- PbZrO3 (space group Pbam), interstitial Cu: DFT-HSE06 distance from the Cu atom to its nearest neighbour, O (charge +3) 1.82 Å, distance from the Cu atom to its nearest neighbour, O (charge +2) 1.95 Å, distance from the Cu atom to its nearest neighbour, O (charge +1) 1.93 Å, distance from the Cu atom to its nearest neighbour, O (charge -1) 2.06 Å
- zircon-type HfSiO₄, interstitial Cu: DFT-HSE06 (remark: this charge state isn't settled) distance from the Cu atom to its nearest neighbour, O (charge -3) 1.96 Å, distance from the Cu atom to its nearest neighbour, O (charge -4) 1.93 Å, distance from the Cu atom to its nearest neighbour, O (charge -5) 1.92 Å